crystal, space group, case, method, result, experiment
AuNi4Ti, "F-43m, cubic", -, r2SCAN, density of states within about 0.2 eV of the Fermi level 0.617 states/eV per atom, -
MoNbB2, "Amm2, orthorhombic", -, HSE06, density of states within about 0.2 eV of the Fermi level 0.309 states/eV per atom; mean Fermi velocity 6.974 10⁵ m/s, -
CrB-type zirconium monosilicide, -, "+2.25% strain along [100], no Poisson relaxation", HISS, "density of states within about 0.2 eV of the Fermi level 0.224 states/eV per atom; mean Fermi velocity 5.306 10⁵ m/s; energy relative to the unstrained cell 6.696 meV/atom; uniaxial stress, positive in tension 5.516 GPa", -
corundum-type vanadium(III) oxide, "R-3c, rhombohedral", -, WC, density of states within about 0.2 eV of the Fermi level 0.720 states/eV per atom; spin polarisation near the Fermi level 54.57 %; largest spin moment on one atom 0.956 μB, ordered moment = 1.2 μB (for V)
AgK2, "P6/mmm, hexagonal", -, PBEsol, density of states within about 0.2 eV of the Fermi level 0.377 states/eV per atom; mean Fermi velocity 6.909 10⁵ m/s, -
Cu2Pt, "P-3m1, trigonal", -, LAK, density of states within about 0.2 eV of the Fermi level 0.352 states/eV per atom; mean Fermi velocity 8.498 10⁵ m/s, -
Cu5Rh, "P-3m1, trigonal", -, LAK, density of states within about 0.2 eV of the Fermi level 0.525 states/eV per atom, -
In3Ta2, "P4/m, tetragonal", -, MN15-L, density of states within about 0.2 eV of the Fermi level 0.567 states/eV per atom, -
SnCuPd2, "P4/mmm, tetragonal", P = 2 GPa, PBEsol, density of states within about 0.2 eV of the Fermi level 0.382 states/eV per atom; mean Fermi velocity 7.058 10⁵ m/s, -
211 MAX phase AlNb2C, -, strained +3.6% in shear between [1-100] and [11-20], LDA, density of states within about 0.2 eV of the Fermi level 0.404 states/eV per atom, -
TaW2TiC4, "C2/m, monoclinic", -, WC, density of states within about 0.2 eV of the Fermi level 0.270 states/eV per atom, -
Pt3Hf2, "Cmcm, orthorhombic", lattice fixed to that of Ti2Pt3, PBEsol, density of states within about 0.2 eV of the Fermi level 0.449 states/eV per atom, -